[DFT (PBEsol)] RhPt8Al2 [C2/m]: DOS within ~0.4 eV of EF = 0.841 states/eV per atom, Voigt–Reuss–Hill shear modulus = 81.79 GPa, E_Hill = 221.6 GPa, Poisson's ratio (Voigt–Reuss–Hill average) = 0.355, isotropic aggregate VP = 4.526 km s⁻¹, transverse sound velocity vt of the polycrystalline aggregate = 2.147 km s⁻¹
[DFT (PBEsol)] MgTiCuIn, (110)-oriented film, around 11 angstroms thick, outermost indium swapped out for tin: magnetic moment = 0.14 μB per atom
[DFT (r2SCAN)] hexagonal Mn3Sn [P63/mmc, hexagonal], Si on the Sn site, 1-in-6 replacement: cell parameter a = 5.685 Å, c-axis lattice parameter = 4.562 Å, average bond length at the dopant site (12 nearest neighbors) = 2.755 Å, lattice volume change on a per-atom basis = -3.602 %
[DFT (PBEsol)] YMnNiGe2 [I-4m2], (100) surface, 8.0 Å film: magnetic moment = 0.55 μB per atom
[DFT (LDA)] SrGe2As2 [R-3m, rhombohedral], two-dimensional (2D) nanosheet, 3L: vacuum work function = 4.13 eV
[DFT (r2SCAN)] PtAg3(3 1 1) surface [Pm-3m, cubic], 7.3 Å thick layer: DOS within ~0.2 eV of EF = 0.308 states/eV per atom
[DFT (PBEsol)] LaCuS2 [P21/c, monoclinic], Se on the S site (3-fold site), 1-in-16 replacement: substitutional energy = 0.32 eV
[DFT (PBEsol)] Pd4Au4Ag [I4/mmm, tetragonal]: elastic stiffness c33 = 218.2 GPa, elastic stiffness c44 = 70.00 GPa, Poisson's ratio (Voigt–Reuss–Hill average) = 0.380, isotropic aggregate VP = 3.979 km s⁻¹, transverse sound velocity vt of the polycrystalline aggregate = 1.753 km s⁻¹, θD from the mean sound velocity = 234.8 K
[HISS+SOC] YMoN3 [P21/m, monoclinic]: calculated band gap = 2.79 eV
[r²SCANh] Al6C3N2 [R-3m, rhombohedral], Ga on the Al site (next to 3 C), 1-in-24 replacement: calculated largest Eg near the Fermi energy = 0.383 eV, calculated ε(lowest unoccupied) − ε(highest occupied) = 0.383 eV
[DFT (LDA)] 1T-tantalum disulfide, O on the S site, 5.56% O substitution (remark: doubtful: the cells may differ in a second way, such as a distortion that only some of them made, so their differences needn't come from the stated change): DOS within ~0.4 eV of EF = 0.395 states/eV per atom
[DFT (r2SCAN)] ThNiSi [I41md]: DOS within ~0.2 eV of EF = 0.772 states/eV per atom
[DFT (r2SCAN)] Ca2Mg5Y [I4/mmm, tetragonal]: DOS within ~0.2 eV of EF = 0.681 states/eV per atom
[DD-r²SCANH] nickel perrhenate [P-3m1, trigonal], neutral Re-site vacancy, periodic cell with 33 atoms: calculated largest Eg near the Fermi energy = 3.894 eV, calculated ε(lowest unoccupied) − ε(highest occupied) = 3.894 eV, total spin magnetic moment of the cell = 7 μB, largest atomic spin magnetic moment = 1.797 μB
[DFT (LDA)] C15 TaV2 [Fd-3m], Sb substituting for V, 1 in 16 (remark: doubtful: it includes the strain energy of another functional's geometry): substitutional energy = -0.46 eV
[TM] ordered Mg0.5Hg0.5Te [P3m1, trigonal]: me* = 0.06 mₑ
[DFT (PBEsol)] BZrN2Cl [I-4m2, tetragonal]: B0 = 142 GPa
[DFT (PBEsol)] Ti3NbGe5Si3 [P2, monoclinic], neutral Ge-site vacancy (next to 8 Ge, 2 Nb, 1 Si and 3 Ti), pure-element reservoirs, 36-atom supercell: energy of formation = 2.03 eV
[DFT (PBEsol)] MoNi2Al(1 1 0) surface [P4/mmm, tetragonal], 5.7 Å thick layer: DOS within ~0.2 eV of EF = 0.804 states/eV per atom
[hybrid DFT (HSE06)] LaAg3In2(10-10) surface [P63/mmc, hexagonal], 8.3 Å thick layer: calculated band gap = 0.00 eV
[DFT (LDA)] Cd4PbSn3S8 [Pmm2, orthorhombic] (remark: doubtful: it includes the strain energy of another functional's geometry): enthalpy of formation = -0.55 eV per atom
[HISS] Y2PdAg [P4/mmm, tetragonal]: DOS within ~0.4 eV of EF = 0.554 states/eV per atom
[BLYP] D019 WIr3 [P63/mmc, hexagonal], Pb on the W site, 1-in-6 replacement: DOS within ~0.4 eV of EF = 0.520 states/eV per atom
[DFT (r2SCAN)] Fe2RuSn3 [Imma, orthorhombic] (remark: doubtful: it includes the strain energy of another functional's geometry): mixing enthalpy with respect to P6/mmm FeSn and P6/mmm RuSn = -58.48 meV atom⁻¹